Computed values

[PBE] monoclinic ScInSe3 [#8]: directionally averaged hole effective mass (harmonic mean) = 0.440 m₀
[PBEsol] SnGeS2 [P4/mmm]: formation energy per atom = -0.33 eV atom⁻¹
[PBE] hexagonal HfMoN2 [#174], ε_[0001] = +1%, uniaxial: D(E) averaged from about 0.4 eV below to about 0.4 eV above EF = 0.200 states/eV per atom, E_strain = 1.794 meV/atom, uniaxial stress (+ tensile, − compressive) = 4.871 GPa
[PBE] monoclinic ordered Mg0.25Cd0.25Zn0.5S [#6], +1.5% (001) biaxial strain: cell volume per atom = 22.7 Å^3/atom